DFT results

4H-carborundum (P63mc, hexagonal), F–Sc complex (F_C–Sc_Si), 4H polytype, charge -1, C1 symmetry, atom: the defect's F, with 1 Si and 1 Sc as neighbours
functional: DFT (r2SCAN)
largest eigenvalue of the on-site force-constant matrix (all other atoms held fixed): 38.8 eV/Å²
on-site force constant along the intermediate principal axis (all other atoms fixed): 4.99 eV/Å²
lowest eigenvalue of the single-atom Hessian (all other atoms frozen): 2.07 eV/Å²

wurtzite GaN (P63mc), Al on Ga's site next to Be on Ga's site, charge 0, Cs symmetry, atom: the defect's Al, with 4 N as neighbours
functional: DFT (r2SCAN)
largest eigenvalue of the on-site force-constant matrix (all other atoms held fixed): 22.7 eV/Å²
on-site force constant along the intermediate principal axis (all other atoms fixed): 21.2 eV/Å²
lowest eigenvalue of the single-atom Hessian (all other atoms frozen): 17.2 eV/Å²